DFT results

According to HSE06, the (100) facet of tetragonal FeMnCaGe2 (space group I-4m2, #119) (3.9 Å thick) has an electronic DOS in a window of about ±0.2 eV centered on the Fermi energy of 0.276 states/eV per atom, a spin polarization near the Fermi level of 12.11 % and a highest spin magnetic moment among all atomic sites of 3.877 Bohr magnetons.
At the HSE12s level, a thin (100)-oriented layer of Co3Si (thickness of about 8 Å, with substitution of the outermost Co by Ni) shows a total magnetic moment per atom of 1.02 μB/atom.